Mo(NH2)Cl5* → Mo(HCl)(NH)Cl4* on the Mo/N-terminated β-Mo2N(001) surface / r2SCAN+rVV10//rev-vdW-DF2 (remark: the same calculation in rev-vdW-DF2 missed its lab check; may include the slab's own magnetism; only an estimate, as no saddle converged; further bonds break past the saddle) / activation barrier relative to the adsorbed reactant: 1.55 eV
O-transfer step from adsorbed CF2O to the Rh(211) surface, CF2O* → CF2* + O* / optB88-vdW//rev-vdW-DF2 (remark: the same calculation in rev-vdW-DF2 missed its lab check) / activation barrier relative to the adsorbed reactant: 0.85 eV / ETS relative to the gas-phase reactant: -0.05 eV
cyclo[CH(SiH)CHCHCHCH](ads) → C5H5(ads) + SiH(ads) over Co/Si-terminated CoSi (100) / r2SCAN+rVV10//rev-vdW-DF2 (remark: the same calculation in rev-vdW-DF2 missed its lab check; the slab's lower magnetic state isn't used) / activation barrier relative to the adsorbed reactant: 0.86 eV
the reaction Ru(cod)* → Ru* + cod* on Ru(0001), cod: 1,5-cyclooctadiene / RPBE//rev-vdW-DF2 (remark: DFT didn't follow the whole path) / activation barrier relative to the adsorbed reactant: 1.55 eV
reaction iPr-dad* → 2 CH3CH(CH3)NCH* on Al/Ni-terminated NiAl(110), iPr-dad: 1,4-diisopropyl-1,4-diazabutadiene / rev-vdW-DF2 (remark: this method missed its lab check) / activation barrier relative to the adsorbed reactant: 0.80 eV / ETS relative to the gas-phase reactant: -1.35 eV
I-transfer step from adsorbed IrI3 to the Ir(111) surface, IrI3* → IrI2* + I* / RPBE//rev-vdW-DF2 / activation barrier relative to the adsorbed reactant: 0.31 eV
reaction OH* → H* + O* on N-terminated ε-TaN(10-11) / rev-vdW-DF2 (remark: this method missed its lab check) / activation barrier relative to the adsorbed reactant: 0.68 eV
Br-transfer step from adsorbed CH3Br to the Mo(110) surface, CH3Br* → CH3* + Br* / rev-vdW-DF2 (remark: this method missed its lab check) / activation barrier relative to the adsorbed reactant: 0.34 eV / ETS relative to the gas-phase reactant: -0.59 eV
hydrogen transfer from adsorbed SiHCl3 to the Si-terminated (10-11) surface of hexagonal MoSi2 to form adsorbed SiCl3 / r2SCAN+rVV10//rev-vdW-DF2 (remark: the same calculation in rev-vdW-DF2 missed its lab check; DFT didn't follow the whole path) / activation barrier relative to the adsorbed reactant: 0.32 eV / ETS relative to the gas-phase reactant: -0.10 eV
splitting of chemisorbed AlHF2 into adsorbed AlF2 and a hydrogen adatom on Al-terminated Al3Ti(110) / RPBE//rev-vdW-DF2 / activation barrier relative to the adsorbed reactant: 0.35 eV / ETS relative to the gas-phase reactant: -0.98 eV
C2H2* decomposition to CHC* + H* over Ni/Si-terminated NiSi(111) with 13.0 atoms/nm² of predeposited silicon, slab cell with a surface area of 1.16 nm² / r2SCAN+rVV10//rev-vdW-DF2 (remark: the same calculation in rev-vdW-DF2 missed its lab check on clean surfaces' barriers) / activation barrier relative to the adsorbed reactant: 1.84 eV / ETS − E(separately adsorbed products): 1.24 eV / ETS relative to the gas-phase reactant: -0.99 eV / change in transition-state energy from the clean surface, with both energies relative to the gas: 0.20 eV
splitting of chemisorbed Al(CH3)ClF into adsorbed Al(CH3)F and a chlorine adatom on Al-terminated Al3Ta(110) / r2SCAN+rVV10//rev-vdW-DF2 (remark: the same calculation in rev-vdW-DF2 missed its lab check) / activation barrier relative to the adsorbed reactant: 0.60 eV / ETS relative to the gas-phase reactant: -1.66 eV